First-principles data

Crystal  Space group  System  Functional  Remark  Result
Mn$_{2}$AgSnSe$_{4}$  I$\bar{4}$2m  -  DFT-PBEsol  -  V/N 25.5 Å^3/atom
Ag$_{2}$HfCl$_{6}$  R$\bar{3}$  -  HSE06+D3(BJ)  -  theoretical energy band gap 4.53 eV
Co$_{6}$GaAl$_{5}$  Cmmm  +1% (001) biaxial strain, out-of-plane dimension fixed  DFT-HSE06  -  N(E) within ~0.4 eV of E$_{F}$ 0.273 states/eV per atom; strain energy 3.304 meV/atom; mean in-plane stress σ$_{∥}$ (positive = tensile) 4.671 GPa
Sn$_{5}$Si$_{3}$  P$\bar{4}$m2  -  WC  -  N(E) within ~0.2 eV of E$_{F}$ 0.139 states/eV per atom; Voigt–Reuss–Hill shear modulus 25.13 GPa; E$_{Hill}$ 65.22 GPa; second-order elastic constant C$_{11}$ 83.79 GPa; second-order elastic constant C$_{12}$ 40.06 GPa; second-order elastic constant C$_{13}$ 40.10 GPa
CsGeSbBr6  P312  -  MACE-MPA-0 (machine-learned potential)  -  V/N 43.7 Å^3/atom
Cd3Be2Te5  R3m  -  DFT-r2SCAN  -  V/N 30.1 Å^3/atom
FeCo$_{2}$Ni$_{2}$  R3m  -1.5% isotropic strain within the (0001) plane  DFT-r2SCAN  -  N(E) within ~0.2 eV of E$_{F}$ 0.932 states/eV per atom; spin polarisation in the vicinity of the Fermi level -72.45 %; maximum atom-resolved spin moment 2.689 μ_B
Hf$_{2}$Mn$_{3}$Ga  R$\bar{3}$m  pressurized to 10 GPa  DFT-PBEsol  -  N(E) within ~0.2 eV of E$_{F}$ 0.909 states/eV per atom
MnWS$_{2}$Se$_{2}$  P$\bar{3}$m1  -  r2SCAN+rVV10  -  N(E) within ~0.2 eV of E$_{F}$ 0.319 states/eV per atom; spin polarisation in the vicinity of the Fermi level 23.16 %; maximum atom-resolved spin moment 3.203 μ_B
MgCd$_{2}$SSe$_{2}$  P3m1  -  DFT-PBEsol  -  V/N 20.8 Å^3/atom
SnHgZn2S4  I-42m  -  DFT-PBEsol  -  V/N 23.6 Å^3/atom
Mo2Nb2CN  P3m1  -  WC  doubtful: it includes the strain energy of another functional's geometry  ΔH$_{f}$ -0.47 eV atom⁻¹